Calculated properties

formula & system & theory & remark & reaction energy from the separated reactants to the adsorbed products [eV] & net reaction energy with reactants and products at infinite separation [eV] \\
\hline
a-SiO₂ (4.1 OH/nm²) & reaction [C4H7O2]* + Ru(EtCp)2 → EtCp* + [C4H7O2]Ru(EtCp) (Ru(EtCp)2 = bis(ethylcyclopentadienyl)ruthenium) at a full inhibitor layer of butanoic acid (bound by nPrCOOH + OH* → C4H7O2* + H2O; 3.4 per nm²), less one molecule per cell,, 1.45 nm² surface unit cell & rev-vdW-DF2//r²SCAN+rVV10 & not checked against measurements; one patch of a glass that a learned potential made; the slab has a lower form & 1.99 & 2.65 \\